DFT results

SiC(110) [F-43m]/orthorhombic BaTiO3(100) heterojunction; r²SCAN+rVV10 with HSE06 band edges; valence offset (film less substrate): 2.58 eV; conduction offset (film less substrate): 1.29 eV
Sc(0001) in contact with spinel-structured MgAl2O4(001); r²SCAN+rVV10 with HSE06 band edges; electron barrier: 2.12 eV
Pm-3m TiRe(110) on P-3m1 SrMg2N2(0001); r²SCAN+rVV10; shortest distance across: 1.86 Å; interface dipole: 2.78 eV
MgTe(10-10)/CsHgF3(100) heterojunction; r²SCAN+rVV10 with HSE06 band edges; valence offset (film less substrate): 1.58 eV; conduction offset (film less substrate): 2.36 eV
film of LaZn(110) on BaB2O4(11-20); r²SCAN+rVV10 (remark: this method failed a lab check: work of separation); work of separation: 0.91 J/m²
Cmcm CaTi2O4(001) on Cmcm CrB(010); r²SCAN+rVV10; work of separation: 3.41 J/m²; shortest distance across: 1.91 Å; contact potential: -1.38 eV
S_Si substitutional defect at the interface of beta-Si3N4 on Si(111), at a coverage of 1.95 × 10¹⁴ atoms cm⁻²; r2SCAN (remark: another sort of site lies lower; a lone dopant may differ; an idealized interface; this method failed its lab check); energy relative to the main interface site (in place of Si, in the interior of β-Si3N4): 7.85 eV; energy relative to the main interface site (in place of N, in the interior of β-Si3N4): 3.08 eV
film of TiGe2(010) on hexagonal BN(0001); r²SCAN+rVV10; shortest distance across: 3.40 Å; interface dipole: 0.41 eV
Cr(110) in contact with rock salt-structured TaC(001); r²SCAN+rVV10; work of separation: 3.16 J/m²; work of adhesion (at most twice the metal's surface energy): 3.16 J/m²; contact angle: 89 degrees; spacing: 1.76 Å
TaNi3 on top of ZnO(10-10); r²SCAN with HSE06 band edges (remark: this method failed its lab check); electron barrier: -0.13 eV; hole barrier: 2.63 eV
P63/mmc Pt2B(0001) on Fd-3m Si(111); r²SCAN+rVV10 with HSE06 band edges (remark: this method failed a lab check: a barrier's change between two metals on one substrate); electron barrier: 0.93 eV; hole barrier: 0.19 eV
Rh on top of BAs(001); r2SCAN; interface energy: -0.30 J/m²
film of YF3(101) on BiO2(111); r²SCAN+rVV10; work of separation: 0.89 J/m²; shortest distance across: 2.20 Å; interface dipole: -0.08 eV
film of monoclinic MoO2(100) on PbZrO3(011); r²SCAN+rVV10 (remark: this method failed a lab check: work of separation); work of separation: 1.19 J/m²
ZnSnAs2(110)/AlGaAs2(112) [zincblende (110)] heterojunction, lattice match 3; HSE06 (remark: not checked against measurements); valence offset (film less substrate): 0.37 eV; conduction offset (film less substrate): -0.73 eV
IrGa on InGaAs2(110); r²SCAN with HSE06 band edges (remark: this method failed its lab check); electron barrier: -0.24 eV; hole barrier: 0.76 eV